{"compound": "(111) face of bare copper", "system": "ordered monolayer of the sulfonic acid C12H26O3S (R-SO3H → RSO3* + ½ H2, R = dodecyl), grafting density 3.64 molecules/nm², 1 per simulation cell", "method": "rev-vdW-DF2", "remark": "this kind of calculation missed its lab check", "monolayer thickness (from the uncoated surface's top atom to the molecules', not counting H) [Å]": 12.4}
{"compound": "unfunctionalized TiN(100)", "system": "ordered monolayer of the phosphonic acid C12H27O3P (R-PO(OH)2 → RPO3* + H2, R = dodecyl), grafting density 3.2 molecules/nm², 2 per simulation cell", "method": "rev-vdW-DF2", "remark": "this kind of calculation missed its lab check", "monolayer thickness (from the uncoated surface's top atom to the molecules', not counting H) [Å]": 12.1}
{"compound": "bare monoclinic WO3(001)", "system": "ordered monolayer of the alcohol C8H18O (R-OH → RO* + H*, R = octyl, H* on a surface anion), 3.69 molecules per nm², 2 per cell", "method": "rev-vdW-DF2", "remark": "this kind of calculation missed its lab check; protons moved, so the layer isn't quite the equation's product", "monolayer thickness (from the uncoated surface's top atom to the molecules', not counting H) [Å]": 6.5}
{"compound": "(110) face of bare tungsten", "system": "ordered monolayer of the carboxylic acid C7H6O2 (R-COOH → RCOO* + ½ H2, R = phenyl), grafting density 3.54 molecules/nm², 1 per simulation cell", "method": "rev-vdW-DF2", "remark": "this kind of calculation missed its lab check; a carboxylate has bent over, and binds through its carbon too", "monolayer thickness (from the uncoated surface's top atom to the molecules', not counting H) [Å]": 5.5}
{"compound": "bare anatase TiO₂(101) slab", "system": "ordered monolayer of the thiol C12H26S (R-SH → RS* + H*, R = dodecyl, H* on a surface anion), grafting density 5.17 molecules/nm², 2 per simulation cell", "method": "rev-vdW-DF2", "remark": "this kind of calculation missed its lab check; protons moved, so the layer isn't quite the equation's product", "monolayer thickness (from the uncoated surface's top atom to the molecules', not counting H) [Å]": 15.0}
{"compound": "unfunctionalized Cu₂O(111)", "system": "ordered monolayer of the carboxylic acid C12H24O2 (R-COOH → RCOO* + H*, R = undecyl, H* on a surface anion), grafting density 3.23 molecules/nm², 1 per simulation cell", "method": "rev-vdW-DF2", "remark": "this kind of calculation missed its lab check; a non-stoichiometric surface may be more stable; protons moved, so the layer isn't quite the equation's product; includes a rearrangement of the surface", "monolayer thickness (from the uncoated surface's top atom to the molecules', not counting H) [Å]": 11.1}
{"compound": "pristine m-HfO₂(001)", "system": "ordered monolayer of the phosphonic acid C12H11O3P (R-PO(OH)2 → RPO3H* + H*, R = biphenyl-4-yl, H* on a surface anion), grafting density 3.79 molecules/nm², 2 per simulation cell", "method": "rev-vdW-DF2", "remark": "this kind of calculation missed its lab check; includes a rearrangement of the surface", "monolayer thickness (from the uncoated surface's top atom to the molecules', not counting H) [Å]": 8.9}
{"compound": "(0001) face of bare ruthenium", "system": "ordered monolayer of the amine C4H11N (R-NH2 → RNH2*, R = butyl), grafting density 5.29 molecules/nm², 1 per simulation cell", "method": "rev-vdW-DF2", "remark": "this kind of calculation missed its lab check", "monolayer thickness (from the uncoated surface's top atom to the molecules', not counting H) [Å]": 7.2}
{"compound": "bare α-Al2O3(0001)", "system": "ordered monolayer of the carboxylic acid C13H23F3O2 (R-COOH → RCOO* + H*, R = 12,12,12-trifluorododecyl, H* on a surface anion), 3.41 molecules per nm², 2 per cell", "method": "rev-vdW-DF2", "remark": "this kind of calculation missed its lab check", "monolayer thickness (from the uncoated surface's top atom to the molecules', not counting H) [Å]": 13.6}
{"compound": "(0001) face of bare cobalt", "system": "ordered monolayer of the phosphonic acid C8H19O3P (R-PO(OH)2 → RPO3H* + ½ H2, R = octyl), grafting density 4.76 molecules/nm², 1 per simulation cell", "method": "rev-vdW-DF2", "remark": "this kind of calculation missed its lab check", "monolayer thickness (from the uncoated surface's top atom to the molecules', not counting H) [Å]": 12.5}
{"compound": "(110) face of bare molybdenum", "system": "ordered monolayer of the alkyne C12H5F17 (R-C≡CH → RCC* + ½ H2, R = 1H,1H,2H,2H-perfluorodecyl), grafting density 2.86 molecules/nm², 1 per simulation cell", "method": "rev-vdW-DF2", "remark": "this kind of calculation missed its lab check", "monolayer thickness (from the uncoated surface's top atom to the molecules', not counting H) [Å]": 11.9}